Formula	Space group	Case	Theory	Remark	Substitution energy E$_{sub}$ [eV]
AgGaLa$_6$	No. 12	Zn substituting for Ag, 1 out of 4	SevenNet-l3i5 (machine-learned potential)	doubtful: it relaxed to a cell whose proportions differ from the given one's by over 8%	-0.07